DFT results

r2SCAN+rVV10 predicts that Na2PaSe3 (space group C2/m) has a Pa-site μ$_{spin}$ magnitude (incl. SOC) of 0.89 Bohr magnetons.
r2SCAN+rVV10 gives Ba4 Bi1 S2 (space group Cmcm) a Ba 5p electron count per atom (filled states) of 6.0, a normalized first moment of the occupied Ba 5p projected density of states about E$_F$ of -14.35 eV, a Bi 6s electron count per atom (filled states) of 1.8, a normalized first moment of the occupied Bi 6s projected density of states about E$_F$ of -10.20 eV, a Bi 6p electron count per atom (filled states) of 4.9 and a normalized first moment of the occupied Bi 6p projected density of states about E$_F$ of -1.73 eV.
DFT-r2SCAN gives Cu3 Ga1 Sr3 (space group C2/m) a free-carrier plasma frequency of 2.68 eV, a Fermi-surface rms average of v$_F$ of 3.56 ×10⁵ m/s, a ρ$_{0λ}$ product of 27.5 ×10⁻¹⁶ Ω m², a smallest intraband plasma frequency of 1.79 eV, a Drude plasma energy (maximum over directions) of 3.07 eV and a resistivity–mean free path product along the best axis of 22.0 ×10⁻¹⁶ Ω m².
r2SCAN+rVV10 predicts that S1 Se3 Sr4 (space group P2/c) has a principal EFG component V$_{zz}$ at the S site of -0.21 ×10²¹ V/m², an EFG asymmetry (S) of 0.55, a S NQCC (absolute value) of 0.359 MHz and a highest nuclear quadrupole resonance frequency of sulfur of 0.189 MHz.
DFT-r2SCAN gives Ag2 Ba1 Mg1 Zn2 (space group P$\bar{3}$m1) an ε″ (interband, 3 eV) of 12 and an ε″ (interband, 5 eV) of 3.3.
DFT-r2SCAN gives B2 C1 Pr1 Pt2 (space group I4/mmm) a formation energy of -0.7 eV atom⁻¹.
DFT-r2SCAN gives Pd2 S3 Sn1 (space group P$\bar{3}$m1) a principal EFG component V$_{zz}$ at the Sn site of -10.2 ×10²¹ V/m², an EFG asymmetry (Sn) of 0.00, a principal EFG component V$_{zz}$ at the S site of -2.89 ×10²¹ V/m², an EFG asymmetry (S) of 0.94, a S NQCC (absolute value) of 4.84 MHz and a highest nuclear quadrupole resonance frequency of sulfur of 2.75 MHz.
DFT-r2SCAN gives Co1 Fe1 Ta1 Zn1 (space group F$\bar{4}$3m) a slope of ln(magnetic moment) vs. ln(volume) of 2.28 and a bulk modulus of 167 GPa.
DFT-r2SCAN gives Au2 In1 Rh1 Sr8 (space group P2/m) an In 5p electron count per atom (filled states) of 3.3 and a normalized first moment of the occupied In 5p projected density of states about E$_F$ of -1.01 eV.
DFT-r2SCAN gives O12 Sb5 Y1 (space group R$\bar{3}$m) an in-plane electron effective mass m*$_{ab}$ of 1.4 mₑ and an effective electron mass in the c direction of 1.8 mₑ.
DFT-r2SCAN predicts that Fe1 Pt6 Ta1 (space group P4/mmm) has a slope of ln(magnetic moment) vs. ln(volume) of 0.28 and a bulk modulus of 264 GPa.
DFT-r2SCAN predicts that CoIrTe6 (space group R-3) has a real dielectric function ε$_1$(633 nm) of 5.1 and an imaginary dielectric function ε$_2$(633 nm) of 29.
DFT-r2SCAN gives Ga2 In1 Ti6 (space group P4$_2$/mnm) a Ti–Ga nearest-neighbor distance of 2.77 Å and a Ti–In nearest-neighbor distance of 2.88 Å.
r2SCAN+rVV10 gives SbSCl (antimony sulfochloride) (space group Pnma) a CBM effective mass of 0.65 mₑ.
r2SCAN + spin-orbit coupling predicts that C$_{17}$H$_{15}$N$_2$O$_3$P (space group P$\bar{1}$) has a bandgap (r2SCAN, SOC included) of 3.56 eV.
DFT-r2SCAN gives In1 Ni1 Zn2 (space group Cmcm) a DOS at E$_F$ of 0.29 per eV per atom.